O3 adsorbed on Ge(100)-(2×1), with one H on each dimer atom, coverage 0.78 per nm², reacted: O3H (with H from the surface, on Ge) / rev-vdW-DF2//r2SCAN+rVV10 (remark: not checked against measurements; other products may be lower) / reactive adsorption energy relative to the gas-phase molecule (negative = exothermic): -2.55 eV